Simulation summary

Sr₂TiRuO₆ (P4/mmm, #123) | PBEsol (remark: doubtful) | DOS within ~0.4 eV of E_F: 0.348 states/eV per atom | maximum local spin moment: 0.001 μ_B
In₂PSb (R3m, #160) | PBEsol | DOS within ~0.4 eV of E_F: 0.077 states/eV per atom
MoWB₈ (Pmmn, #59), superlattice period 2 + 2 | r2SCAN | DOS within ~0.4 eV of E_F: 0.097 states/eV per atom
PtRuNi2Si4 (Pm) | revPBE | DOS within ~0.4 eV of E_F: 0.322 states/eV per atom
HfZrTi₂Ge₄ (Pmm2, #25), superlattice period 1 + 1 | MS2 | DOS within ~0.4 eV of E_F: 0.485 states/eV per atom
V2TaNbO8 (P-4m2), 2 + 2 superlattice | PBEsol | DOS within ~0.4 eV of E_F: 0.499 states/eV per atom | spin polarization near the Fermi level: 88.23 % | maximum local spin moment: 1.763 μ_B
Bi4O4TeS (P4/nmm), 2 + 2 superlattice | SCAN | DOS within ~0.4 eV of E_F: 0.046 states/eV per atom
Hf₂Ti₂CN (P2, #3), superlattice period 2 + 2 | LDA | DOS within ~0.4 eV of E_F: 0.551 states/eV per atom
HfTiZr₂N₄ (Cm, #8), superlattice period 1 + 1 | PBEsol | DOS within ~0.4 eV of E_F: 0.376 states/eV per atom
EuIn₂SiGe (P4mm, #99), superlattice period 1 + 1 | PBEsol | DOS within ~0.4 eV of E_F: 0.696 states/eV per atom | spin polarization near the Fermi level: 70.45 % | maximum local spin moment: 6.573 μ_B
NiRuSi₄ (P4/nmm, #129), superlattice period 2 + 2 | PBEsol | DOS within ~0.4 eV of E_F: 0.358 states/eV per atom
HfTiSiGe (Pmma, #51), superlattice period 2 + 2 | PBEsol | DOS within ~0.4 eV of E_F: 0.578 states/eV per atom
Pb₂CSi (P4̄m2, #115) | LDA | DOS within ~0.4 eV of E_F: 0.250 states/eV per atom
TaSnC2 (P63mc) | PBE | DOS within ~0.4 eV of E_F: 0.307 states/eV per atom
PdPtTe2 (P21/m) | PBEsol | DOS within ~0.4 eV of E_F: 0.486 states/eV per atom
Pd₂BiSn (P6̄m2, #187) | r2SCAN | DOS within ~0.4 eV of E_F: 0.403 states/eV per atom
orthorhombic platinum silicide | rSCAN (remark: doubtful: the average over energy may be far from the value at the Fermi level itself, and can even change the other way) | DOS within ~0.4 eV of E_F: 0.221 states/eV per atom
PtPdSiGe (Pc, #7), superlattice period 2 + 2 | optB86b-vdW | DOS within ~0.4 eV of E_F: 0.311 states/eV per atom
PtNiGe₂ (Pmc2₁, #26) | PBEsol | DOS within ~0.4 eV of E_F: 0.307 states/eV per atom
Hf₂WMoSi₄ (Pmm2, #25) | PBEsol | DOS within ~0.4 eV of E_F: 0.462 states/eV per atom
TiNiCo₂Si₂ (P2₁/c, #14), superlattice period 2 + 2 | PBEsol | DOS within ~0.4 eV of E_F: 0.749 states/eV per atom
TiAlW₄ (Cmme, #67), superlattice period 2 + 2 | PBEsol | DOS within ~0.4 eV of E_F: 0.706 states/eV per atom
Hf₂CN (P4/nmm, #129), superlattice period 2 + 2 | PBE | DOS within ~0.4 eV of E_F: 0.201 states/eV per atom
Pt₂GeSi (Pmc2₁, #26) | r2SCAN | DOS within ~0.4 eV of E_F: 0.238 states/eV per atom
SnNi₃ (Pmmn, #59) | LDA | DOS within ~0.4 eV of E_F: 0.760 states/eV per atom
CoNiSi₂Ge₂ (P4mm, #99), superlattice period 1 + 1 | PBE | DOS within ~0.4 eV of E_F: 0.235 states/eV per atom
A15 Mo₃Ge | PBEsol | DOS within ~0.4 eV of E_F: 0.467 states/eV per atom
NbWSSe₃ (Pmm2, #25) | r²SCAN+rVV10 | DOS within ~0.4 eV of E_F: 0.385 states/eV per atom
NiPtFe₂ (P4/mmm, #123), superlattice period 2 + 2 | RPBE | DOS within ~0.4 eV of E_F: 0.804 states/eV per atom | spin polarization near the Fermi level: -52.46 % | maximum local spin moment: 2.869 μ_B
Pb₂GeSn (P4̄m2, #115) | WC | DOS within ~0.4 eV of E_F: 0.226 states/eV per atom
NbSbTe₈ (P422, #89), superlattice period 1 + 1 | LDA | DOS within ~0.4 eV of E_F: 0.407 states/eV per atom
NaCl-type mercuric oxide | r2SCAN (remark: doubtful: the average over energy may be far from the value at the Fermi level itself, and can even change the other way) | DOS within ~0.4 eV of E_F: 0.161 states/eV per atom